DFT results

| Compound | Space group | Functional | Result |
|---|---|---|---|
| lithium thallium fluoride (LiTlF4) | Cmmm | DFT-HSE06 | calculated direct band gap 5.09 eV |
| GdIr3 | P63/mmc | DFT-r2SCAN | cell volume per atom 18 Å^3/atom |
| AcBi2O4I | Pmmn | r²SCAN+rVV10 | cell volume per atom 20 Å^3/atom |
| barium platinum germanide (BaPtGe3) | I4mm | DFT-PBE | net magnetic moment μ 0.0 μB/atom |
| Ba-Ni compound Ba9Ni | P1 | DFT-PBEsol | theoretical density 4.05 g/cm3; N(EF) 0.99 per eV per atom |
| CeNiGeN | P4/nmm | DFT-r2SCAN | calculated band gap 0.0 eV |
| palmierite-type Ba3Nb2O8 | - | DFT-r2SCAN | heat of formation -3.2 eV per atom |
| calcium iron molybdenum oxide (Ca2Fe2Mo3O9) | Cm | r²SCAN+U | net magnetic moment μ 0.0 μB/atom |
| NaLiAl2Te4 | I-4 | DD-RSH-CAM with spin-orbit coupling | calculated DD-RSH-CAM minimum direct gap minus fundamental gap 0.00 eV |
| cobalt chromium oxide (Co4Cr16O39) | Pmm2 | r²SCAN+U | cell volume per atom 10 Å^3/atom |
| cesium chromium oxide (CsCr6O12) | I4/m | r²SCAN+U | cell volume per atom 11 Å^3/atom |
| MnInAs | P4/nmm | DFT-PBE | net magnetic moment μ 0.0 μB/atom |
| Na-Au-Zn compound Na2Au3Zn14 | R-3m | DFT-r2SCAN | theoretical density 8.28 g/cm3; energy above the lowest-energy combination of other phases 23 meV/atom; cohesive energy 1.87 eV per atom; N(EF) 0.26 per eV per atom |
| manganese platinum chloride (MnPtCl6) | Fm-3m | DFT-r2SCAN | calculated direct band gap 0.57 eV |
| lanthanum yttrium sulfide (LaYS4) | Aea2 | r²SCAN+rVV10 | cell volume per atom 21 Å^3/atom |
| La-Mn-Ni compound LaMn3Ni2 | P6/mmm | DFT-r2SCAN | heat of formation -0.2 eV per atom |